Calculated properties

Mg2CdZnS4 (space group I-42m, tetragonal), Cd-site Ag, 1-in-5 replacement by r2SCAN+D3(BJ)-ATM -> total spin moment per cell 1 μ_B, maximum local spin moment 0.224 μ_B
Pd2AgSe4 (space group Fd-3m, cubic), neutral Ag antisite on the Pd site, supercell of 56 atoms by r2SCAN -> average outward displacement of the defect's nearest neighbors 0.141 Å, maximum atomic displacement in the host lattice 0.151 Å
BaInAs (space group Pnma, orthorhombic), (100) surface, thickness t = 7.8 Å by PBEsol -> surface formation energy 0.75 J/m^2
ordered In0.5Ga0.5Se (space group P3m1, trigonal), 2D form, 3 monolayers by r2SCAN+D4 (remark: doubtful) -> electron affinity (EA) 4.26 eV
Y5SnSe4 (space group I4/m, tetragonal), (100) surface, thickness t = 4.6 Å by SevenNet-0 (machine-learned potential) -> surface formation energy 0.75 J/m^2
lanthanum yttriate (space group P-6m2, hexagonal), O-site Cl, 1-in-18 replacement by r2SCAN -> lattice constant a 6.276 Å, lattice parameter c 3.172 Å, mean dopant-site bond length (CN = 4) 2.691 Å, volume change per atom 3.397 %
Na2Tl3Br5, (100)-oriented slab, slab thickness of about 13 Å, indexed in the ordered cell, Tl atoms nearest the surface replaced with In by HSE06 -> calculated direct band gap 3.355 eV
CoCu3Al4 (space group P4/mmm, tetragonal), (110) surface, thickness t = 10.3 Å by WC -> calculated band gap 0.00 eV